Calculated properties

Sc diffusion along the (11-22)[1-100] symmetric tilt grain boundary in hcp Ru | PBEsol (remark: the same calculation in r2SCAN missed its lab check) | Sc_Ru–V_Ru pair migration barrier along [1-100] 2.80 eV | Sc_Ru–V_Ru pair migration barrier along [11-2-3] 2.18 eV